Computed values

When one Ar atom in H-containing amorphous SiOCN (11 at.% H, simulated as Si40O40N18C10H14) is calculated with transition-state theory on r²SCAN on r²SCAN+rVV10 geometries (remark: not checked against measurements; the glass is a bond-switching model; uncertain by an order of magnitude or more; a real film may be far more permeable), the log10 of the permeability coefficient in mol/(m·s·Pa) at infinite dilution and 200 °C, median over 5 simulation cells is -27.8 and the log10 of the permeability coefficient in mol/(m·s·Pa) at infinite dilution and 400 °C, median over 5 simulation cells is -23.7. When one Ar atom in borophosphosilicate glass (Si28B6P4O75, B:P:Si = 3:2:14) (bottleneck in one cell, ring of 7 Si + 1 B + 3 P + 11 O, center 2.36 Å from the closest atom of the pristine glass, closest contact d(Ar–O) = 2.69 Å) is calculated with transition-state theory on r²SCAN+rVV10 (remark: not checked against measurements; the glass is a bond-switching model; uncertain by an order of magnitude or more; a real film may be far more permeable), the log10 P at 25 °C for that cell (dilute-gas permeability P in mol/(m·s·Pa)) is -26.0, the log10 P at 200 °C for that cell (dilute-gas permeability P in mol/(m·s·Pa)) is -21.5, the log10 P at 400 °C for that cell (dilute-gas permeability P in mol/(m·s·Pa)) is -19.1 and the log10 P at 900 °C for that cell (dilute-gas permeability P in mol/(m·s·Pa)) is -16.7. When one NH3 molecule in Si22C22O33H66 model of organosilicate glass (SiCOH) with a methyl-to-silicon ratio of 1 is calculated with transition-state theory on r²SCAN+rVV10 (remark: not checked against measurements; the glass is a bond-switching model; uncertain by an order of magnitude or more; a real film may be far more permeable; in some cells what the saddle joins is unconfirmed, or the barrier is only a lower bound for its path, or a lower path may be missing, or one of the path's saddles is unconfirmed, so the barrier may be too low, or the top is approximate, as no saddle converged, or the gas only turns or shifts at the saddle), the log10 of the permeability coefficient in mol/(m·s·Pa) at infinite dilution and 25 °C, median over 5 simulation cells is -15.5, the log10 of the permeability coefficient in mol/(m·s·Pa) at infinite dilution and 200 °C, median over 5 simulation cells is -15.3 and the log10 of the permeability coefficient in mol/(m·s·Pa) at infinite dilution and 400 °C, median over 5 simulation cells is -15.1. When one CO molecule in a-Si:H with 10 at.% H (H12Si108 model) (at the bottleneck of a single glass model, 11-ring of Si atoms, centered 1.27 Å from the nearest atom of the undeformed glass, closest gas–glass pair C–H at 2.22 Å) is calculated with transition-state theory on r²SCAN+rVV10 (remark: not checked against measurements; a learned potential made the glass; for the intact gas, which may also react with the glass; the gas is partly an ion, which semilocal DFT favours; uncertain by an order of magnitude or more; a real film may be far more permeable), the log10 P at 25 °C for that cell (dilute-gas permeability P in mol/(m·s·Pa)) is -53.6, the log10 P at 200 °C for that cell (dilute-gas permeability P in mol/(m·s·Pa)) is -39.6 and the log10 P at 400 °C for that cell (dilute-gas permeability P in mol/(m·s·Pa)) is -32.5. We ran transition-state theory on rev-vdW-DF2 on r²SCAN+rVV10 geometries on one NH3 molecule in amorphous SiO2 with one OH group to six Si (modelled as Si36O75H6) (remark: not checked against measurements; the glass is a bond-switching model; uncertain by an order of magnitude or more; a real film may be far more permeable; in some cells what the saddle joins is unconfirmed, or the barrier is only a lower bound for its path, or a lower path may be missing, or one of the path's saddles is unconfirmed, so the barrier may be too low) and found that its log10 of the permeability coefficient in mol/(m·s·Pa) at infinite dilution and 200 °C, median over 5 simulation cells is -21.3 and its log10 of the permeability coefficient in mol/(m·s·Pa) at infinite dilution and 400 °C, median over 5 simulation cells is -19.5. When one Kr atom in Si4O5N2 (amorphous) (at the bottleneck of one simulation cell, within a ring of 6 Si, 3 N and 3 O, centered 1.98 Å from the nearest atom of the unperturbed glass, shortest contact Kr···O 2.69 Å) is calculated with transition-state theory on r²SCAN+rVV10 (remark: not checked against measurements; a learned potential made the glass; uncertain by an order of magnitude or more; a real film may be far more permeable), the log10 P at 25 °C for that cell (dilute-gas permeability P in mol/(m·s·Pa)) is -57.3, the log10 P at 200 °C for that cell (dilute-gas permeability P in mol/(m·s·Pa)) is -41.4, the log10 P at 400 °C for that cell (dilute-gas permeability P in mol/(m·s·Pa)) is -33.4 and the log10 P at 900 °C for that cell (dilute-gas permeability P in mol/(m·s·Pa)) is -25.2. We ran transition-state theory on PBE0-D3(BJ) on r²SCAN+rVV10 geometries on one Ne atom in amorphous AlN (remark: not checked against measurements; a learned potential made the glass; uncertain by an order of magnitude or more; a real film may be far more permeable) and found that its log10 of the permeability coefficient in mol/(m·s·Pa) at infinite dilution and 25 °C, median over 5 simulation cells is -84.4, its log10 of the permeability coefficient in mol/(m·s·Pa) at infinite dilution and 200 °C, median over 5 simulation cells is -58.5 and its log10 of the permeability coefficient in mol/(m·s·Pa) at infinite dilution and 400 °C, median over 5 simulation cells is -45.3. When one He atom in fluorosilicate glass (SiOF) with 7 atomic percent fluorine (model composition Si36F8O68) is calculated with transition-state theory on r²SCAN+rVV10 (remark: not checked against measurements; the glass is a bond-switching model; uncertain by an order of magnitude or more; a real film may be far more permeable), the log10 of the permeability coefficient in mol/(m·s·Pa) at infinite dilution and 25 °C, median over 5 simulation cells is -15.8, the log10 of the permeability coefficient in mol/(m·s·Pa) at infinite dilution and 200 °C, median over 5 simulation cells is -14.7, the log10 of the permeability coefficient in mol/(m·s·Pa) at infinite dilution and 400 °C, median over 5 simulation cells is -14.2 and the log10 of the permeability coefficient in mol/(m·s·Pa) at infinite dilution and 900 °C, median over 5 simulation cells is -13.6. When one CO molecule in phosphosilicate glass (P/Si molar ratio 0.125, simulated as Si32P4O74) (one amorphous cell, at the diffusion path's bottleneck, nearest atom 2.24 Å from its center in the gas-free matrix, minimum penetrant–matrix distance C–O 2.58 Å) is calculated with transition-state theory on r²SCAN+rVV10 (remark: not checked against measurements; the glass is a bond-switching model; what the saddle joins is unconfirmed; the top is approximate, as no saddle converged; uncertain by an order of magnitude or more; a real film may be far more permeable), the log10 P at 25 °C for that cell (dilute-gas permeability P in mol/(m·s·Pa)) is -28.6, the log10 P at 200 °C for that cell (dilute-gas permeability P in mol/(m·s·Pa)) is -23.8, the log10 P at 400 °C for that cell (dilute-gas permeability P in mol/(m·s·Pa)) is -21.3 and the log10 P at 900 °C for that cell (dilute-gas permeability P in mol/(m·s·Pa)) is -18.7. We ran transition-state theory on rev-vdW-DF2 on r²SCAN+rVV10 geometries on one CO2 molecule in a-SiC:H with 42 at.% H (modeled as Si40C44H60) (remark: not checked against measurements; the glass is a bond-switching model; for the intact gas, which may also react with the glass; uncertain by an order of magnitude or more; a real film may be far more permeable; in some cells the barrier is only a lower bound for its path) and found that its log10 of the permeability coefficient in mol/(m·s·Pa) at infinite dilution and 25 °C, median over 5 simulation cells is -48.9, its log10 of the permeability coefficient in mol/(m·s·Pa) at infinite dilution and 200 °C, median over 5 simulation cells is -36.7 and its log10 of the permeability coefficient in mol/(m·s·Pa) at infinite dilution and 400 °C, median over 5 simulation cells is -30.5. When one HCl molecule in H-free a-SiO_xC_y with 9 at.% C (cell composition Si42C10O64) (at the bottleneck of one simulation cell, within a ring of 8 Si, 2 C and 6 O, centered 1.79 Å from the nearest atom of the unperturbed glass, shortest contact H···O 1.58 Å) is calculated with transition-state theory on r²SCAN+rVV10 (remark: not checked against measurements; the glass is a bond-switching model; may hold only below about 10^4 Pa; for the intact gas, which may also react with the glass; uncertain by an order of magnitude or more; a real film may be far more permeable), the log10 P at 25 °C for that cell (dilute-gas permeability P in mol/(m·s·Pa)) is -86.0. When one Ar atom in HfSiO4 (amorphous) is calculated with transition-state theory on r²SCAN on r²SCAN+rVV10 geometries (remark: not checked against measurements; a learned potential made the glass; uncertain by an order of magnitude or more; a real film may be far more permeable; in some cells the top is approximate, as no saddle converged), the log10 of the permeability coefficient in mol/(m·s·Pa) at infinite dilution and 25 °C, median over 5 simulation cells is -53.9, the log10 of the permeability coefficient in mol/(m·s·Pa) at infinite dilution and 200 °C, median over 5 simulation cells is -39.3, the log10 of the permeability coefficient in mol/(m·s·Pa) at infinite dilution and 400 °C, median over 5 simulation cells is -31.8 and the log10 of the permeability coefficient in mol/(m·s·Pa) at infinite dilution and 900 °C, median over 5 simulation cells is -24.2.